DFT results

## Mo2CrLi3O6 (C2/m, No. 12)
optB86b-vdW results
remark: not the ground state
net magnetic moment μ: 0.1 μB per atom

## WHg2MgN4 (I-42m, No. 121)
DFT (PBEsol) results
remark: doubtful
static dielectric constant: 30